Computed values

- NaCuMnTe2 (P3m1): r²SCAN+rVV10 shifted to the HSE06 gap theoretical onset above band gap 0.27 eV, onset of direct absorption at 10 per μm 2.84 eV, direct absorption at 589 nm 1.8 per μm, efficiency of an ideal solar cell 0.5 μm thick by direct absorption 18.2 %
- Ba$_{2}$CoF$_{6}$ (C2/m): r²SCAN+U shifted to the HSE06 gap refractive index at 589 nm (nearly perpendicular to the bc plane) 1.57, refractive index at 589 nm (along b) 1.57, refractive index at 589 nm (at 8° from c) 1.58
- O$_{7}$Sr$_{3}$TiV (I4mm): GW (G0W0@HSE06) theoretical least direct gap 2.67 eV, quasiparticle weight at valence top 0.75, quasiparticle weight at conduction bottom 0.77
- Br$_{4}$CaLa (C2/c): r²SCAN+rVV10 wavelength (dip in reflectance) 410 nm, reflectance (dip in reflectance) 8 %
- Cl$_{12}$Fr$_{4}$SbTl (P4/mmm): r²SCAN+rVV10 mean Bader charge (Fr) 0.88 e, mean Bader charge (Tl) 1.37 e, mean Bader charge (Sb) 2.33 e, mean Bader charge (Cl) -0.60 e
- C$_{15}$H$_{14}$N$_{2}$O$_{2}$ (P-1): r²SCAN+rVV10 mean Bader charge (C) 0.15 e, mean Bader charge (H) 0.13 e, mean Bader charge (O) -1.02 e, mean Bader charge (N) -0.98 e
- Cr$_{3}$N$_{8}$Sr$_{8}$ (C2/m): DFT-r2SCAN elastic constant (C11) 102 GPa, elastic constant (C12) 40.6 GPa, elastic constant (C13) 29.6 GPa, elastic constant (C22) 132 GPa, elastic constant (C23) 43.7 GPa, elastic constant (C33) 113 GPa
- K2PdS2 (Immm): DFT-r2SCAN electron mass (along a) 0.42 m_e, electron mass (along b) 0.67 m_e, electron mass (along c) 31 m_e
- Ca$_{5}$Cu$_{2}$Zn (I4/mcm): DFT-r2SCAN nearest neighbours (Cu–Cu) 2.44 Å, nearest neighbours (Ca–Cu) 3.06 Å, nearest neighbours (Ca–Zn) 3.29 Å
- C7H5FO2 (P21/c): r²SCAN+rVV10 hole mass (at 2° from a) 1.1 m_e, hole mass (at 2° from the normal to the ab plane) 12 m_e, hole mass (along b) 28 m_e
- NbNi$_{4}$Ti$_{5}$ (P4/mmm): DFT-r2SCAN interband ε2 (0.5 eV) 94, interband ε2 (0.75 eV) 67, interband ε2 (1 eV) 51, interband ε2 (1.25 eV) 34, interband ε2 (1.5 eV) 23, interband ε2 (2 eV) 16
- Ge$_{3}$MgPt$_{4}$Y$_{2}$ (P-4m2): DFT-r2SCAN wavelength (dip in reflectance) 450 nm, reflectance (dip in reflectance) 37 %
- B-type Er$_{2}$O$_{5}$Si: DFT-r2SCAN field gradient Vzz (Si) 1.37 ×10²¹ V/m², field gradient's asymmetry (Si) 0.96
- Pt4Au5 (I4/mmm): DFT-r2SCAN volume 16 Å³ per atom
- Rb$_{2}$Se$_{3}$Si (C2/m): r²SCAN+rVV10 volume 33 Å³ per atom
- KCaIrH6 (F-43m): DFT-HSE06 theoretical least direct gap 4.61 eV, theoretical band gap with spin-orbit coupling 4.25 eV, theoretical least direct gap with spin-orbit coupling 4.31 eV
- CuF$_{6}$H$_{2}$Hg (P2$_{1}$/c): DFT-r2SCAN formation energy -1.7 eV per atom
- Y3Fe2 (P4/mbm): DFT-r2SCAN mean Bader basin volume (Y) 20.5 Å³, mean Bader basin volume (Fe) 29.2 Å³
- CsH$_{6}$InRu (P312): DFT-r2SCAN energy above hull 12 meV/atom, cohesive energy 2.79 eV/atom, density 4.50 g/cm³
- PdSbTb (P6$_{3}$/mmc): DFT-r2SCAN reflectance (450 nm) 40 %, reflectance (550 nm) 51 %, reflectance (633 nm) 50 %, reflectance (650 nm) 50 %
- LaGaZrO5 (C2/c): DFT-r2SCAN electron effective mass 0.67 electron masses
- Cu$_{2}$Y$_{3}$Zn (P4/mmm): DFT-r2SCAN interband ε2 (3 eV) 8.5, interband ε2 (5 eV) 7.2
- Ba$_{2}$CoO$_{5}$Y (P2$_{1}$): r²SCAN+U mean Bader charge (Ba) 1.55 e, mean Bader charge (Y) 2.16 e, mean Bader charge (Co) 1.52 e, mean Bader charge (O) -1.36 e
- Rh$_{4}$Sc$_{4}$Y$_{3}$ (Immm): DFT-r2SCAN field gradient Vzz (Sc) -0.22 ×10²¹ V/m², field gradient's asymmetry (Sc) 0.10, quadrupole coupling size (Sc) 1.19 MHz, highest NQR line (Sc) 0.255 MHz